Computed values

[GGA-PBEsol] MgO in the rock-salt structure with Be occupying 4 of the 16 Mg sites in the cell, one SQS, (111) film clamped to the VN lattice, space group P1, pseudocubic axes a ≤ b ≤ c (remark: not checked against measurements; for one orientation of the dopants; the film keeps a shear from its dopants' order; includes local shifts around the defects): ionic dipole moment per unit volume from formal charges = 35.4 μC/cm²
[GGA-PBEsol] perovskite SrZrO₃ with 1 Zr replaced by In and 1 O by F in a supercell of 8 formula units, most stable configuration found, fully relaxed, P1 symmetry, pseudocubic a ≤ b ≤ c (remark: not checked against measurements; the cell is polar, so this may be a frozen ferroelectric's response; includes local shifts around the defects): ionic dipole moment per unit volume from formal charges = 1.5 μC/cm²
[r2SCAN+rVV10] perovskite CaTiO₃ with 1 Ca replaced by Bi and 1 Ti by Sc in a supercell of 8 formula units, one quasirandom arrangement, vanishing stress tensor, sp. gr. P1, pseudocubic directions labeled so that a ≤ b ≤ c (remark: not checked against measurements; the perovskite cell's tilts and polarity may come from its cation order; functionals disagree on how polar it is; the cell is polar, so this may be a frozen ferroelectric's response; includes local shifts around the defects): ionic dipole moment per unit volume from formal charges = 13.0 μC/cm²